Calculated properties

SrRhGa in P4/nmm, +1.5% biaxial strain in the (001) plane, other dimensions held by AM05 -> density of states within about 0.2 eV of the Fermi energy 0.293 states/eV per atom, strain energy 4.402 meV/atom, mean in-plane stress σ∥ (positive = tensile) 2.128 GPa
Cu2GeMgSe3Te in #8 by HSE06 hybrid DFT -> ΔHf -0.56 eV/atom
C2KO2 in #12 by DFT (PBEsol) -> B0 16 GPa
Fe-Sn-Al compound Fe3SnAl2 in #123 by vdW-DF-cx (remark: doubtful: the cell isn't fully relaxed) -> density of states within about 0.2 eV of the Fermi energy 0.952 states/eV per atom, spin polarisation in the vicinity of the Fermi level -56.58 %, largest local magnetic moment (spin contribution) 0.719 μ_B
strontium tantalum oxide SrTaO3 in #127 by r2SCAN meta-GGA -> density of states within about 0.4 eV of the Fermi energy 0.235 states/eV per atom
ClH2I3La2 in #156 by rVV10 (remark: without LO-TO splitting) -> highest phonon wavenumber at q = 0 (without LO–TO splitting) 927 1/cm
V-Rh-Co compound VRhCo4 in #216 by r2SCAN meta-GGA (remark: doubtful) -> cell volume per atom 12.0 Å3/atom
Pd5Tl in Cmmm by HSE06 hybrid DFT (remark: without LO-TO splitting) -> highest phonon wavenumber at q = 0 (without LO–TO splitting) 189 1/cm
strontium hafnium lead oxide Sr4HfPbO8 in #10, strained +4.5% in shear between [001] and [010] by evGW0@PBEsol -> calculated lowest direct bandgap 3.312 eV
sodium lithium thallium iodide Na2LiTlI4 in #65 by DFT (PBEsol) -> isotropic aggregate VS 1.351 km s⁻¹, θD from the mean sound velocity 140.0 K
Mo-Al compound Mo5Al in #65, in the unit cell of Ta5Al by rev-vdW-DF2 -> density of states within about 0.2 eV of the Fermi energy 1.037 states/eV per atom
Ag4In3SnSb4 in Pm by DFT (PBEsol) -> cell volume per atom 22.9 Å3/atom
barium tin sulfide Ba3SnS4 in #25, at 2 gigapascals by AM05 -> calculated lowest direct bandgap 1.085 eV
cesium silver magnesium telluride CsAgMgTe2 in #119, ε = +3% along [100], all other strain components zero by r2SCAN meta-GGA -> mean NN distance 3.099 Å, shortest center-to-vertex distance in the Te coordination polyhedron 2.861 Å, longest Te–X distance (X = first-shell neighbor) 2.891 Å
calcium rhodium manganese silicide CaRhMnSi2 in #119 by DFT (PBEsol) -> ΔHf -0.70 eV/atom
BrILaO2Y in #44 by DFT-LDA (remark: doubtful) -> harmonic average of the effective mass of holes over crystal directions 0.839 m_0
AgIn2SnBi in P3m1 by MACE-MPA-0 (machine-learned potential) -> lowest optical-branch frequency at the BZ center (negative for an imaginary mode) 48.97 1/cm
vanadium germanide VGe in #198, in the unit cell of TaGe by DFT (PBEsol) -> density of states within about 0.2 eV of the Fermi energy 0.677 states/eV per atom
AlBP2 in #115, +0.5% isotropic strain within the (001) plane by r2SCAN meta-GGA -> cell volume per atom 16.0 Å3/atom
Ag2HgSSnTe3 in #8 by DFT (PBEsol) -> lowest optical-branch frequency at the BZ center (negative for an imaginary mode) 22.60 1/cm
V-Au compound VAu in #51 by r2SCAN meta-GGA -> density of states within about 0.2 eV of the Fermi energy 0.984 states/eV per atom, ⟨vF⟩ 2.871 10⁵ m/s
Ba2C4CaO12Sr in #6 by r2SCAN meta-GGA -> cell volume per atom 14.0 Å3/atom
Ge2S3 in C2/m by TM -> density of states within about 0.2 eV of the Fermi energy 0.337 states/eV per atom
potassium gallium tin sulfide KGaSnS4 in #82 by HSE06 hybrid DFT -> calculated lowest direct bandgap 3.564 eV; vs experiment: KGaSnS4 (cubic, Pa-3): band gap = 2.1 eV